{"formula": "CoSn", "sg": "Pm-3m", "xc": "PBEsol", "volume [Å³ per atom]": 14.9}
{"formula": "cubic K2TeCl6", "sg": "Fm-3m", "xc": "B3LYP", "calculated smallest direct gap [eV]": 3.906}
{"formula": "LiAuTa2O6", "sg": "R3", "xc": "SevenNet-0+D3(BJ) (machine-learned potential)", "energy of formation [eV per atom]": -2.23}
{"formula": "Pb3HfZr2Se9", "sg": "P3m1", "xc": "PBEsol", "volume [Å³ per atom]": 29.0}
{"formula": "Gd3La3Ga2O10", "sg": "Fmm2", "xc": "PBEsol", "net moment [μB per atom]": 1.17}
{"formula": "Co2NF", "sg": "P-4m2", "xc": "PET-MAD-S 1.6 (machine-learned potential)", "elastic constant C44 [GPa]": 61.90, "Poisson's ratio (Hill average)": 0.338}
{"formula": "InGaSe2", "sg": "P63mc", "xc": "PBE0@PBE", "calculated band gap [eV]": 1.77}
{"formula": "ordered Cd0.8Hg0.2Se", "sg": "P3m1", "case": "+1.2% biaxial strain in the (0001) plane", "xc": "Stillinger-Weber (force field)", "energy relative to the unstrained cell [meV/atom]": 2.648, "mean in-plane stress, positive in tension [GPa]": 1.254}